Calculated properties

1. thallium silver cadmium selenide TlAgCd2Se4 [Cm]: r2SCAN+rVV10 net spin moment 0.00 μB per atom
2. bcc Na: r²SCAN net spin moment 0.00 μB per atom
3. LiVO2(SO4) [Pna21]: r2SCAN+U net spin moment 0.00 μB per atom
4. lead iron telluride PbFe3Te3 [P2_1/m]: r²SCAN net spin moment 0.00 μB per atom
5. calcium copper gallium antimonide Ca2Cu3GaSb [P6_3/mmc]: r²SCAN net spin moment 0.00 μB per atom
6. cobalt fluoride CoF3 [R-3c]: r²SCAN net spin moment 0.00 μB per atom
7. Mo9P [Amm2]: PBE net spin moment 0.00 μB per atom
8. strontium cobalt oxide Sr4CoO5 [P2_1/m]: r2SCAN+U net spin moment 0.00 μB per atom
9. silver hafnium sulfide Ag2HfS3 [C2/c]: r²SCAN net spin moment 0.00 μB per atom
10. protactinium oxide PaO [Fm-3m]: r²SCAN net spin moment 0.26 μB per atom
11. Li5SeBr3 [P3m1]: PBE net spin moment 0.00 μB per atom
12. cesium copper oxide Cs2Cu3O4 [R-3m]: r²SCAN (remark: the magnetic order is undecided) net spin moment 0.33 μB per atom
13. CuCl9 [R-3]: PBE net spin moment 0.00 μB per atom
14. NaIrF6 [R-3]: r²SCAN (remark: the magnetic order is undecided) net spin moment 0.25 μB per atom
15. cesium tin fluoride CsSnF3 [P2_13]: PBE net spin moment 0.00 μB per atom
16. yttrium rhodium boride YRhB [C2/c]: r²SCAN net spin moment 0.00 μB per atom
17. potassium sodium manganese oxide K3Na2Mn5O10 [P2_1/m]: r2SCAN+U+rVV10 net spin moment 0.00 μB per atom
18. cesium sodium hafnium telluride Cs2Na2HfTe4 [C222]: r2SCAN+rVV10 net spin moment 0.00 μB per atom
19. MoO3·H2O [Cm]: r2SCAN+U+rVV10 net spin moment 0.00 μB per atom
20. KPtTl [Pnma]: r²SCAN net spin moment 0.00 μB per atom
21. iron vanadium molybdenum oxide FeVMoO7 [P-1]: r²SCAN net spin moment 0.00 μB per atom
22. rubidium strontium tantalum oxide RbSrTaO4 [P4/nmm]: r²SCAN net spin moment 0.00 μB per atom
23. bismuth selenide Bi2Se3 [R-3c]: r2SCAN+rVV10 net spin moment 0.00 μB per atom
24. titanium vanadium chloride TiVCl6 [Pnn2]: PBE net spin moment 0.38 μB per atom